First-principles data

CH3 adsorbed on the Mo (321) facet by rev-vdW-DF2 (remark: this method missed its lab check on binding energies) -> harmonic free energy of adsorption at 10 Pa (200 °C) -1.62 eV, harmonic free energy of adsorption at 10 Pa (300 °C) -1.39 eV, harmonic free energy of adsorption at 10 Pa (400 °C) -1.15 eV